First-principles data

Compound; Case; Functional; Remark; In 1s binding energy shift in the initial-state approximation, relative to the In mean in the pristine film [eV]; Initial-state ΔBE(In 1s) vs. the same atom without the defect [eV]
a-InGaZnO4 model prepared by cooling at 3 K/ps; "In atom (bonded to 5 O; 3.37 Å from the defect) at an O vacancy (charge +2; the missing O was bonded to 1 In, 1 Ga and 1 Zn; nearest metals Ga at 2.2 Å, In at 2.3 Å, Zn at 2.3 Å, Zn at 2.7 Å and Zn at 3.2 Å)"; r²SCAN; "not checked against measurements; a learned potential made the glass; without the cell's charged background, about 0.2 eV higher per unit of positive charge; with the core hole its sign may differ"; -0.01; 0.00